Task: estimate the rev-vdW-DF2 result for the band of the antisymmetric C-H stretch of CH2 bonded to C and N (2 modes per cell) at the reacting site after the step O-H* + SiMe3(NEt2) → O-SiMe2(NEt2)* + CH4 on OH-terminated amorphous SiO2 (4.1 OH nm⁻²) (cell area 1.5 nm²) (remark: not checked against measurements; one small patch, and a learned potential made the glass; the product may have lower forms).
Answer: infrared band strength per cell for out-of-plane polarisation 6.0 km/mol